Task: estimate the HSE06+D3 result for GaSF (space group Pnnm).
Answer: cell length a 5.089 Å, cell length b 11.62 Å and c-axis length 3.634 Å

Task: estimate the r2SCAN meta-GGA result for InLa$_2$CaO (space group P4/mmm).
Answer: cell length a 5.088 Å and c-axis length 4.893 Å

Q: What does r²SCAN+D3(BJ) give for the $\mathrm{I_{Se}}$ defect in Ge$_2$S$_3$Se (space group Cm) (doped with 16.7% iodine)?
A: The cell length a is 10.75 Å, the cell length b is 5.952 Å, the c-axis length is 6.094 Å, the average bond length at the dopant site (2 nearest neighbors) is 2.742 Å and the volume change per atom is 2.050 %.

Task: estimate the DFT (PBEsol) result for a (001) thin film of Sn$_2$In$_2$Mg$_5$ (slab thickness of about 12 Å, surface indexed in the ordered cell).
Answer: cell length a 4.486 Å, cell length b 15.79 Å, nearest-neighbor distance averaged over all atoms 3.044 Å and vertical height h between the lowest and highest atoms 10.76 Å